Calculated properties

monoclinic FePd₈Ni₂ in C2/m
functional: HSE12s
calculated electronic band gap: 0.0 eV

rhombohedral LiAuH₂ in R3̄m, (112̄0) facet, 11.0 Å thick film
functional: HSE06 hybrid DFT
calculated electronic band gap: 1.6 eV

tetragonal ordered CdSe₀.₅Te₀.₅ in I4̄2d, (110) facet, 6.7 Å thick film
functional: DFT (PBEsol)
calculated electronic band gap: 1.4 eV

monoclinic W₄MoS₆Te₄ in Cm
functional: HSE06+D3(BJ)
calculated electronic band gap: 1.3 eV

CrSCl in Pmmn, sheet, 1 layer
functional: HSE06 hybrid DFT
calculated electronic band gap: 1.9 eV

PdAu2Al6 in Immm, (001) surface, 12.6 Å film
functional: HSE06 hybrid DFT
calculated electronic band gap: 0.0 eV

NaIBr3 in P-1
functional: HSE06 hybrid DFT
calculated electronic band gap: 2.6 eV

monoclinic GeSi₂ in P2₁/m
functional: TASK
calculated electronic band gap: 0.9 eV

orthorhombic YTaN₂ in Pnma, (010) facet, 4.8 Å thick film
functional: HSE06 hybrid DFT
calculated electronic band gap: 0.0 eV

tetragonal Ta₅Fe in P4/mmm, (101) facet, 12.1 Å thick film
functional: HSE06 hybrid DFT
calculated electronic band gap: 0.0 eV

NiCuTe in P4/nmm, (001) surface, 11.5 Å film
functional: DFT (PBEsol)
calculated electronic band gap: 0.0 eV

Ag2Al2SSe3 in C2, (100) surface, 16.3 Å film
functional: rVV10
calculated electronic band gap: 1.4 eV